DFT results

Task: estimate the DFT-r2SCAN result for Li2 Mg1 O13 Si5 V1 (P-1, #2) (remark: the magnetic order is undecided).
Answer: magnetization M 0.00 Bohr magnetons per atom

Task: estimate the r²SCAN+rVV10 result for I-Cu2WS4.
Answer: magnetization M 0.00 Bohr magnetons per atom

Task: estimate the DFT-r2SCAN result for Cu2 Ge1 S2 Te1 (Cc, #9).
Answer: magnetization M 0.00 Bohr magnetons per atom

Q: What does DFT-r2SCAN give for Hf1 Ir1 Ti1 (Imma, #74)?
A: The magnetization M is 0.00 Bohr magnetons per atom.